dried amorphous SiO2, with strained, exposed Si and 1.4 free OH per nm², surface O atom (bonded to H and Si, and to Al of the adsorbate; 0.4 Å below the adsorbate-free surface's top heavy atom) beside intact adsorbed AlMe2(OiPr), coverage 0.69 per nm² by PBEsol ΔSCF on r2SCAN+rVV10 geometries (remark: its lab check passed, but had no case like this; one small patch, and a learned potential made the glass; the surface is metastable, as it has a lower form; at best metastable, as a reacted form is lower) -> O 1s core-electron binding energy (CEBE) from the adsorbate-free substrate's vacuum level on a scale anchored to one measured line 540.23 eV, O 1s binding energy shift relative to the substrate peak 2.06 eV
monoclinic HfO₂(001) hydroxylated to 7.6 bridged OH groups/nm², surface O atom (bonded to H and 2 Hf, and to Hf of the adsorbate; 0.1 Å above the adsorbate-free surface's top heavy atom) beside the adsorbed product of the step O-H* + HfCl4 → O-HfCl3* + HCl, surface coverage 0.95 nm⁻² by PBEsol ΔSCF on r2SCAN+rVV10 geometries (remark: its lab check passed, but had no case like this; the product may have lower forms) -> O 1s core-electron binding energy (CEBE) from the adsorbate-free substrate's vacuum level on a scale anchored to one measured line 537.45 eV, O 1s binding energy shift relative to the substrate peak 2.05 eV